Computed values

Task: estimate the PET-OMat-S (machine-learned potential) result for Al3PAs2 (space group I-4m2).
Answer: compression modulus 72 GPa

Q: What does GFN1-xTB (tight binding) give for orthorhombic Sn3Si5 (space group #35)?
A: The compression modulus is 73 GPa.

Q: What does MACE-MPA-0 (machine-learned potential) give for cubic double perovskite Ba2AgO6I?
A: The compression modulus is 67 GPa.

Task: estimate the PBE result for cubic titanium orthosilicate (space group #216).
Answer: compression modulus 111 GPa

Q: What does CHGNet 0.3.0 (machine-learned potential) give for fcc palladium?
A: The compression modulus is 161 GPa.
Experimentally, Pd (Fm-3m) has a bulk modulus of 180.8 GPa (fcc).

Q: What does MACE-MPA-0 (machine-learned potential) give for rhombohedral WCo3GeSi3 (space group #146)?
A: The compression modulus is 202 GPa.

Task: estimate the PBEsol result for cubic HfRuSi (space group #216).
Answer: compression modulus 167 GPa

Q: What does PBE give for cubic Ti3Sn (space group #221)?
A: The compression modulus is 114 GPa.